## C4H9CdCl3N2O (P21/c)
r²SCAN+rVV10 results
distance between the nearest hydrogen and oxygen atoms: 0.98 angstrom
distance between the nearest nitrogen and hydrogen atoms: 1.03 angstrom
distance between the nearest hydrogen and carbon atoms: 1.08 angstrom
distance between the nearest nitrogen and carbon atoms: 1.34 angstrom
distance between the nearest hydrogen and chlorine atoms: 2.12 angstrom
distance between the nearest cadmium and oxygen atoms: 2.38 angstrom

## CuZnF4 (C2/c, monoclinic)
r2SCAN results
distance between the nearest copper and fluorine atoms: 1.90 angstrom
distance between the nearest zinc and fluorine atoms: 1.95 angstrom

## Au8Al2Bi (C2/m, monoclinic)
r2SCAN results
distance between the nearest gold and aluminum atoms: 2.62 angstrom
distance between the nearest gold and bismuth atoms: 3.01 angstrom

## Na4AgBr5 (Immm, orthorhombic)
r²SCAN+rVV10 results
distance between the nearest silver and bromine atoms: 2.89 angstrom
distance between the nearest sodium and bromine atoms: 2.91 angstrom

## Ca4SbAsI2 (P2/m)
r²SCAN+rVV10 results
distance between the nearest calcium and arsenic atoms: 2.92 angstrom
distance between the nearest calcium and antimony atoms: 3.03 angstrom
distance between the nearest calcium and iodine atoms: 3.36 angstrom

## RhCu5Al6 (Cmmm, orthorhombic)
r2SCAN results
distance between the nearest copper and aluminum atoms: 2.53 angstrom
distance between the nearest rhodium and aluminum atoms: 2.56 angstrom

## C8H16Cl2N4O2 (P21)
r²SCAN+rVV10 results
distance between the nearest hydrogen and chlorine atoms: 1.98 angstrom

## Y2FeIr4P3 (P-4m2, tetragonal)
r2SCAN results
distance between the nearest iridium and phosphorus atoms: 2.26 angstrom
distance between the nearest iron and iridium atoms: 2.40 angstrom
distance between the nearest yttrium and phosphorus atoms: 3.07 angstrom